Calculated properties

crystal; space group; method; lowest Γ-point phonon frequency excluding acoustic modes (imaginary reported as negative) [cm^-1]
CaLaFe4Si4; P4/mmm; SevenNet-0 (machine-learned potential); 85.81